## Zr2CoGe (P21/m), (001) surface, 6.9 Å film
DFT-PBEsol results
work function: 3.11 eV

## strontium iridium oxide Sr4IrO6 (R-3c), Cd_Ir, 1 in 4
DFT-r2SCAN results
substitution energy: 0.19 eV

## EuAgSeF(100) surface (P4/nmm), 10.2 Å film
DFT-r2SCAN results
magnetic moment per atom: 1.75 μ_B/atom

## Hg2GeSiP4 (I-4), Te_P, 1 in 20
DFT-HSE06 results
remark: doubtful: the k-mesh, or the interpolation on it, may be too coarse
calculated widest DOS gap near the Fermi level EF: 1.228 eV

## chromium iron antimonide CrFeSb4 (P2/m), (110)-oriented surface, 8.3 Å film
DFT-r2SCAN results
surface energy σ: 0.60 J m-2

## HgZn2SSe2(010) surface (Cm), 6.0 Å film
SCAN+rVV10 results
calculated minimum direct band gap: 1.784 eV

## cesium copper fluoride CsCuF3 (P4/mbm), (101)-oriented surface, 11.7 Å film
vdW-DF-cx results
remark: doubtful
work function: 5.47 eV

## copper zinc titanium sulfide Cu2ZnTiS4 (Pmn2_1)
M05-2X results
photon energy at which the absorption coefficient reaches 10 μm⁻¹: 5.228 eV
optical reflectance for 589 nm light: 17.44 %
n(589 nm): 2.434
k at 589 nm: 0.000
n(193 nm): 3.092
k at 193 nm: 2.207

## Ir-Rh compound Ir2Rh3 (P2_1/m)
PET-OMAD-S (machine-learned potential) results
lowest optical phonon frequency at Γ (imaginary shown as negative): 128.9 cm⁻¹

## Ni-Fe compound Ni3Fe (P4/nmm), (100)-oriented surface, 3.7 Å film
SOGGA results
density of electronic states g(E) within roughly 0.2 eV on either side of the Fermi level: 1.467 states/eV per atom
spin polarization P close to the Fermi level: -76.80 %
largest local magnetic moment (spin contribution): 2.858 μB

## calcium zinc germanide Ca2Zn3Ge (Pmc2_1), (010)-oriented surface, 7.7 Å film
vdW-DF2 results
remark: doubtful: it includes the strain energy of another functional's geometry
surface energy σ: 0.71 J m-2

## trigonal Se (P3121), Mo substituting for Se, 3.7% Mo
r2SCAN+rVV10 results
c lattice constant: 5.061 angstrom
mean dopant–neighbour distance over the 2 closest atoms: 2.444 angstrom
lattice volume change on a per-atom basis: -3.542 %